First-principles data

Compound & Symmetry & Case & Functional & Remark & Highest optical phonon frequency at Γ [cm-1] \\
\hline
rhombohedral CsClF$_6$ & R-3 & - & r2SCAN & without LO-TO splitting & 579 \\
monoclinic ScAg$_3$As$_2$O$_8$ & C2/m & - & HSE06 & without LO-TO splitting & 880 \\
LaOBr & P4/nmm & - & PBEsol & without LO-TO splitting & 445 \\
V2S3Te & P3m1 & on the lattice of Ge2S3Te & rVV10 & without LO-TO splitting & 310 \\
orthorhombic ScSbO$_4$ & Cmmm & - & PBEsol & without LO-TO splitting & 755 \\
AlScO3 & P21/m & - & r2SCAN & without LO-TO splitting & 859 \\
rhombohedral PdHgF$_6$ & R-3 & - & PET-OMat-S (machine-learned potential) & without LO-TO splitting & 535 \\
Cd3ZnSe3Te & Pm & -2.4% biaxial strain in the (010) plane & Stillinger-Weber (force field) & without LO-TO splitting & 310 \\